First-principles data

Task: estimate the r2SCAN+rVV10 result for Ruddlesden-Popper SnBa2O4 [#139].
Answer: formation energy -2.70 eV per atom

Q: What does r2SCAN meta-GGA give for tetragonal Ca3GeO5 [#129]?
A: The formation energy is -2.86 eV per atom.